Computed values

Q: What does HSE06-D3(BJ)//r²SCAN+rVV10 give for the reaction O-H* + Si(OEt)4 + MeNH2 → O-Si(OEt)3* + EtOH + MeNH2 (first ligand exchange) on α-cristobalite SiO₂(101) with a single-silanol surface concentration of 4.9 × 10¹⁴ cm⁻² (calculated in a cell of 1.63 square nanometers) (remark: not checked against measurements)?
A: The binding energy of both co-adsorbed molecules before reaction, negative if bound is -2.17 eV, the final-state energy with the by-product desorbed, referenced to the isolated reactants is -0.90 eV, the ΔE from infinitely separated reactants to infinitely separated products for the best of the sites tested is -1.19 eV, the reaction energy from isolated reactants to adsorbed products (before desorption) is -2.50 eV and the desorption energy of the two gas-phase products is 1.61 eV.